Sr2Pb3O8 [#186]
functional: HSE06
calculated smallest direct gap: 2.25 eV

NbI2Br2 [#71]
functional: HSE06+D3
calculated smallest direct gap: 1.70 eV
mass density: 5.46 g/cm3
formation energy ΔE_cp relative to the most competing phases: -22 meV atom⁻¹

ZrMoN [P-62m]
functional: r2SCAN with the coupling to phonons
γ (r2SCAN, with SOC correction if any): 3.98 mJ/(mol K²)

chalcopyrite silver aluminum selenide
functional: r2SCAN+rVV10
mass density: 5.01 g/cm3
formation energy ΔE_cp relative to the most competing phases: -39 meV atom⁻¹
cohesive energy per atom: 3.79 eV per atom
lab value: density 5.07 g/cm³ (chalcopyrite, X-ray)

Pd6Si [#63]
functional: r2SCAN, from the optical spectrum
plasma frequency ω_p of the free electrons: 3.54 eV

Ni11NbO8(BO3)4 [Pm]
functional: r2SCAN+U
remark: the magnetic order is undecided
maximum atomic magnetic moment μ_max: 1.71 Bohr magnetons
volume magnetization μ_0M: 0.32 T
magnitude of the spin polarization at the Fermi level: 49 %
energetic preference for ferromagnetism over the lowest-lying alternative ordering: -11 meV per magnetic atom

TaMnPd6 [P4/mmm], (111) surface
functional: r2SCAN
workfunction: 4.55 eV

Mn2TiS4 [#8]
functional: r2SCAN
heat of formation: -1.24 eV per atom

La5IrS4 [#139]
functional: r2SCAN
square root of the Fermi-surface average of v_F²: 3.76 10⁵ m/s
ω_p,a: 3.44 eV
plasma frequency ω_p along b: 3.44 eV
plasma frequency along the c axis: 2.35 eV

Ag2In2Te3Se [#5]
functional: r2SCAN
heat of formation: -0.41 eV per atom

Sc2CdC [#194]
functional: r2SCAN
mass density: 4.82 g/cm3
formation energy ΔE_cp relative to the most competing phases: 10 meV atom⁻¹
cohesive energy per atom: 4.71 eV per atom
density of states at the Fermi level: 0.54 per eV per atom

OsSbSe [#14], wavelength: 620, thickness: 2500, diameter: 30, bias: 5, gap: HSE06, bands: semilocal
functional: a photodiode's simulation (drift-diffusion, with HSE06's gap and AMSET on r2SCAN's bands)
photodiode cut-off frequency: 1.83 GHz
quantum efficiency under 620 nm illumination: 100 %
bandwidth-efficiency product: 1.83 GHz
saturation photocurrent density: 274.8 A/cm²